potassium chloride; DFT (PBEsol); calculated Eg^dir 5.106 eV; vs expt.: band gap 8.7 eV (single crystal, direct)
PdCoSi4 in R-3m, uniaxial [0001] strain of -3%, laterally clamped; DFT (r2SCAN); avg. NN distance rNN 2.299 angstrom; shortest Co–X distance (X in the first shell) 2.193 angstrom; maximum distance from Co to its first-shell neighbors 2.339 angstrom
Pt2Mo-type Ni2V, uniaxial strain ε = -1% along [100]; DFT (LDA); average DOS within approximately ±0.2 eV of the Fermi level 0.800 states/eV per atom; average Fermi velocity 3.760 10⁵ m/s
PX-phase PTO, uniaxial strain ε = +2% along [001]; DFT (PBE); hole effective mass mh* harmonically averaged over directions 1.190 m_e; E_strained − E_unstrained 2.566 meV per atom; σ_uniaxial (tensile > 0) 2.710 GPa
CuMgPI in P4/mmm; PET-OMat-S (machine-learned potential); bulk modulus B0 62 GPa
LuAP in R3m, (0001) plane strained biaxially by -1%; PBE0@PBE; calculated band-gap energy 6.27 eV
CaIr2As2 in I4/mmm; DFT (r2SCAN); ρ 9.973 g/cc; avg. NN distance rNN 2.616 angstrom; lattice parameter a 4.040 angstrom; c lattice constant 11.72 angstrom; mean Ir-site bond distance (CN = 4) 2.461 angstrom
PdCoRuSi6 in I4mm, (110) plane strained biaxially by +3.6%; LAK; average DOS within approximately ±0.2 eV of the Fermi level 0.421 states/eV per atom